Computed values

Calculations on MoAl2 (I4_1/amd, #141) (ε_biax = +1% in the (001) plane) with GGA-PBE yield a length of lattice vector a of 3.938 angstrom, a unit-cell parameter c of 23.78 angstrom, a volumetric mass density of 5.400 g/cm³, a mean nearest-neighbour (NN) spacing of 2.644 angstrom, a d_min(Mo–first shell) of 2.641 angstrom and a longest Mo bond length in the first coordination shell of 3.086 angstrom.

With r²SCAN, we obtain for InAl2N3 (Cmc2_1, #36) (+1.5% uniaxial deformation along [001]) a length of lattice vector a of 3.220 angstrom, a b lattice parameter of 17.12 angstrom, a unit-cell parameter c of 5.230 angstrom, a volumetric mass density of 4.857 g/cm³, a mean nearest-neighbour (NN) spacing of 1.930 angstrom and a d_min(In–first shell) of 2.117 angstrom.